DFT results

Calculations on La2TeF4 (R-3m) with r2SCAN+rVV10 yield a net spin moment of 0.00 Bohr magnetons per atom.

With r2SCAN+U, we obtain for Sn4Ni15Li8O27 (P1, No. 1) (remark: the magnetic order is undecided) a net spin moment of 0.04 Bohr magnetons per atom.

With r2SCAN+U, we obtain for CoSr2SbO6 (P-1, No. 2) a net spin moment of 0.00 Bohr magnetons per atom.

Calculations on alpha-quartz-type gallium arsenate with r2SCAN yield a net spin moment of 0.00 Bohr magnetons per atom.

With r2SCAN, we obtain for Mn9O8Cl2 (R-3m) (remark: the magnetic order is undecided) a net spin moment of 0.26 Bohr magnetons per atom.

With r2SCAN+U+rVV10, we obtain for TiMnI2Cl2 (P-3m1, No. 164) (remark: the magnetic order is undecided) a net spin moment of 1.17 Bohr magnetons per atom.

With r2SCAN, we obtain for Co3FeVB5 (P2_1/m, No. 11) a net spin moment of 0.00 Bohr magnetons per atom.

With HSEsol, we obtain for Hg2KCsCl6 (I422, No. 97) a net spin moment of 0.00 Bohr magnetons per atom.

With r2SCAN, we obtain for Li5NaB2N4 (Cmcm, No. 63) a net spin moment of 0.00 Bohr magnetons per atom.

With r2SCAN+rVV10, we obtain for Th2OSe3 (P-3m1, No. 164) a net spin moment of 0.00 Bohr magnetons per atom.

With r2SCAN+U, we obtain for MnAuF5 (P-1) a net spin moment of 0.00 Bohr magnetons per atom.

With r2SCAN+U, we obtain for TcCrNaO4 (Cmc2_1, No. 36) a net spin moment of 0.00 Bohr magnetons per atom.